Simulation summary

Task: estimate the LC-ωPBE-D3(BJ)/SMD//B3LYP-D4 result for aqueous hydrolysis of the silicon–nitrogen bond by H2O in silicon nitride modeled as the Si(OH)3-NHSi(OH)3 cluster (microsolvated by 3 additional waters, in pure water, associative channel) (remark: this method missed its lab check; the change with temperature is unreliable; ωB97M-V's Si-N barriers are far below those from measured etch rates).
Answer: log10 of the pseudo-first-order Eyring rate constant per bond in s⁻¹ at 80 °C in pure water 0.8 and log10 of the pseudo-first-order Eyring rate constant per bond in s⁻¹ at 160 °C in pure water 0.9

Task: estimate the PBE0-D3(BJ)/SMD//B3LYP-D4 result for the reaction in water of the OH⁻ anion with the silicon nitride model compound SiF3-NHSi(OH)3 to break the Si–N bond (associative attack at 1 molar etchant, with 3 more water molecules included explicitly) (remark: this method missed its lab check; the change with temperature is unreliable; ωB97M-V's Si-N barriers are far below those from measured etch rates).
Answer: log10 k (Eyring, per bond, k in s⁻¹, 80 °C, 1 M etchant) 3.5

Task: estimate the r2SCAN-D4/SMD//B3LYP-D4 result for the Si-O bond-breaking step in PSG wet etching by aqueous OH⁻ (cluster model Si(OH)3-OPO(OH)2) (associative attack at 1 molar etchant, with 3 more water molecules included explicitly) (remark: this method missed its lab check; the change with temperature is unreliable).
Answer: log10 k (Eyring, per bond, k in s⁻¹, 80 °C, 1 M etchant) 5.9

Task: estimate the DLPNO-CCSD(T)/CBS//B3LYP-D4 plus ωB97M-V/SMD solvation result for the aqueous cleavage of the Si-N bond of Si(OH)3-NH2 (a cluster model of silicon nitride) by water (helped by NH4⁺) (associative attack at 1 molar etchant, with 3 more water molecules included explicitly) (remark: this method missed its lab check; the change with temperature is unreliable; ωB97M-V's Si-N barriers are far below those from measured etch rates).
Answer: log10 k (Eyring, per bond, k in s⁻¹, 80 °C, 1 M etchant) 4.6

Task: estimate the ωB97M-V/C-PCM//B3LYP-D4 result for the aqueous cleavage of the Al-F bond of [AlF(H2O)4-F]⁺ by F⁻ (3 further explicit waters, etchant at 1 mol/L, a path on which the metal first binds the new group) (remark: this method missed its lab check; the change with temperature is unreliable; ωB97M-V's barriers on metals are below measured ones).
Answer: log10 k (Eyring, per bond, k in s⁻¹, 80 °C, 1 M etchant) 2.2

Task: estimate the LC-ωPBE-D3(BJ)/SMD//B3LYP-D4 result for acid hydrolysis of the Ge–F bond in Ge(OH)3-F by aqueous H3O⁺ (associative attack at 1 molar etchant, with 3 more water molecules included explicitly) (remark: this method missed its lab check; the change with temperature is unreliable; probably too high, as the hydronium must stay beside the bond).
Answer: log10 k (Eyring, per bond, k in s⁻¹, 80 °C, 1 M etchant) 0.3 and log10 k (Eyring, per bond, k in s⁻¹, 160 °C, 1 M etchant) 0.6

Task: estimate the ωB97M-V/C-PCM//B3LYP-D4 result for Si-H bond cleavage in Si(GeH3)(SiH3)2-H (SiGe cluster model) by aqueous HF (associative attack at 1 molar etchant, with 3 more water molecules included explicitly) (remark: this method missed its lab check; the change with temperature is unreliable).
Answer: log10 k (Eyring, per bond, k in s⁻¹, 80 °C, 1 M etchant) -3.7

Task: estimate the LC-ωPBE-D3(BJ)/SMD//B3LYP-D4 result for the Si-N bond-breaking reaction in wet etching of silicon nitride by aqueous HF plus H3O⁺ (cluster model Si(NHSiH3)2(OH)-NHSiH3) (3 more waters included explicitly, 1 mol dm⁻³ etchant with its components already associated, proceeds associatively) (remark: this method missed its lab check; the change with temperature is unreliable; ωB97M-V's Si-N barriers are far below those from measured etch rates).
Answer: log10 k (Eyring, per bond, k in s⁻¹, 80 °C, 1 M preassociated etchant) 6.4

Task: estimate the PBE0-D3(BJ)/SMD//B3LYP-D4 result for the Si-O hydrolysis step in the dissolution of borosilicate glass by liquid water (cluster model Si(OH)3-OB(OH)2) (microsolvated by 3 additional waters, in pure water, associative channel) (remark: this method missed its lab check; the change with temperature is unreliable).
Answer: log10 of the pseudo-first-order Eyring rate constant per bond in s⁻¹ at 80 °C in pure water 0.6 and log10 of the pseudo-first-order Eyring rate constant per bond in s⁻¹ at 160 °C in pure water 1.0

Q: What does r2SCAN-D4/SMD//B3LYP-D4 give for aqueous Y-O scission with H3PO4 as the etching species (YCl2(H2O)-OY(OH)2(H2O) cluster for Y2O3) (with 3 extra explicit water molecules and 1 M etchant, route where the new group first attaches to the metal) (remark: this method missed its lab check; the change with temperature is unreliable; the metal has fewer neighbors than in many solids, so may react far more easily than its film; the metal may hold too few waters; ωB97M-V's barriers on metals are below measured ones; forms with a further bridge, which can be much lower, were left out)?
A: The log10 k (Eyring, per bond, k in s⁻¹, 80 °C, 1 M etchant) is 6.4 and the log10 k (Eyring, per bond, k in s⁻¹, 160 °C, 1 M etchant) is 7.6.

Q: What does LC-ωPBE-D3(BJ)/SMD//B3LYP-D4 give for attack by H2O2, with retention of its O–O bond, that ruptures the Ge–O bond of a Ge(OH)3-OGeH3 cluster representing GeO2 in aqueous medium (associative attack at 1 molar etchant, with 3 more water molecules included explicitly) (remark: this method missed its lab check; the change with temperature is unreliable)?
A: The log10 k (Eyring, per bond, k in s⁻¹, 80 °C, 1 M etchant) is 2.4.

Q: What does LC-ωPBE-D3(BJ)/SMD//B3LYP-D4 give for Ti–N bond cleavage in Ti(OH)3-NH2 (a cluster model of an oxidized titanium nitride surface) by HF2⁻ in aqueous solution (with 3 extra explicit water molecules and 1 M etchant, route where the new group first attaches to the metal) (remark: this method missed its lab check; the change with temperature is unreliable; the metal has fewer neighbors than in many solids, so may react far more easily than its film; the metal may hold too few waters; ωB97M-V's barriers on metals are below measured ones)?
A: The log10 k (Eyring, per bond, k in s⁻¹, 80 °C, 1 M etchant) is 8.9.